DFT results

With PET-MAD-S 1.6 (machine-learned potential), we obtain for Al6P3AsSb2 [P3m1] a V/N of 23.7 Å³ per atom. Calculations on RuPdZnGa [F-43m] with r²SCAN yield a V/N of 13.6 Å³ per atom. With HSE06, we obtain for Sc3Ru2Si [P4/mmm] a V/N of 16.6 Å³ per atom. Calculations on NbRh2Al [P4/mmm] with PBEsol yield a V/N of 14.2 Å³ per atom. Calculations on AlAgCu4 [F-43m] with r²SCAN yield a V/N of 13.2 Å³ per atom. With HISS+SOC, we obtain for Mo4W5 [P-3m1] a V/N of 15.6 Å³ per atom. With PBEsol, we obtain for Ba2Cu3P [Pmm2] a V/N of 22.9 Å³ per atom. Calculations on NaICl6 [R-3] with r²SCAN0+SOC yield a V/N of 27.8 Å³ per atom. Calculations on Ba6STeSe4 [C2/m] with r²SCAN yield a V/N of 37.3 Å³ per atom. With r²SCAN, we obtain for TaHfCN [R3m] a V/N of 11.4 Å³ per atom. With LDA, we obtain for Ta2NbRu [Fm-3m] a V/N of 16.0 Å³ per atom. Calculations on V2Ir3Ga [P4/mmm] with LAK yield a V/N of 14.1 Å³ per atom. With PBEsol, we obtain for BaTiN2 [P4/nmm] a V/N of 15.5 Å³ per atom. Calculations on MgLaZn2Ga [I-4m2] with TM yield a V/N of 20.2 Å³ per atom. Calculations on ordered Hf0.5Ti0.5Nb4 [Cmmm] with HSE06 yield a V/N of 18.2 Å³ per atom. Calculations on SrGaSi [P-6m2] with PET-OMAD-S (machine-learned potential) yield a V/N of 23.1 Å³ per atom.